First-principles data

PBE run on Hf5Si3 (P63/mcm, No. 193) (remark: doubtful: it includes the strain energy of another functional's geometry) finished: energy of formation = -0.75 eV/atom; vs observed: formation enthalpy -559 kJ/mol, or -0.724 eV/atom (298 K)
LAK run on CdZn2O3 (I-4m2, No. 119) (remark: doubtful: it includes the strain energy of another functional's geometry) finished: energy of formation = -1.63 eV/atom
LDA run on WNbSi2 (Pmc21, No. 26) (remark: doubtful: it includes the strain energy of another functional's geometry) finished: energy of formation = -0.32 eV/atom
PET-OMAD-S+D3(BJ) (machine-learned potential) run on ordered CdCl1.5Br0.5 (P-6m2, No. 187) finished: energy of formation = -0.92 eV/atom
revPBE run on ScAlPAs (Pmm2, No. 25) finished: energy of formation = -0.70 eV/atom
SevenNet-0 (machine-learned potential) run on SbNbS4 (Cmmm, No. 65) finished: energy of formation = -0.46 eV/atom
PBEsol run on Hf2WTaO8 (Cmmm, No. 65) (remark: doubtful: it includes the strain energy of another functional's geometry) finished: energy of formation = -2.90 eV/atom
PBEsol run on CsCu2Br3 (Cmcm, No. 63) finished: energy of formation = -0.91 eV/atom